Calculated properties

Within DFT-PBE, InBP2 (R3m) (on the lattice of GaBP2) (remark: without LO-TO splitting) is found to have a highest zone-center phonon frequency of 812 cm-1.